DFT results

KCd2InTe2Se2 (Fmm2) by PBEsol (remark: doubtful: the cell and its end members may not have kept one structure) → enthalpy of mixing ΔH_mix from the I-42m end members KCd2InSe4 and KCd2InTe4 -8.241 meV atom⁻¹
KCd2InTeSe3 (Cm, #8) by MACE-MPA-0 (machine-learned potential) (remark: doubtful: the cell and its end members may not have kept one structure) → enthalpy of mixing ΔH_mix from the I-42m end members KCd2InSe4 and KCd2InTe4 -0.438 meV atom⁻¹